We ran HISS on the (010) surface of K2PtSb2 in Cmcm (14.5 Å film) and found that its E_vac − E_VBM is 3.05 eV.

When the (10-10) surface of FrSnAs in P63mc (7.3 Å film) is calculated with GGA-PBEsol, the E_vac − E_VBM is 2.95 eV.

We ran GGA-PBEsol on the (11-20) facet of hexagonal CuKSe in P63/mmc, #194 (d_slab = 4.1 Å) and found that its E_vac − E_VBM is 3.63 eV.

We ran LDA+U on a sheet of orthorhombic chromium(III) oxide chloride in Pmmn, #59 (number of layers: 2) and found that its E_vac − E_VBM is 6.63 eV.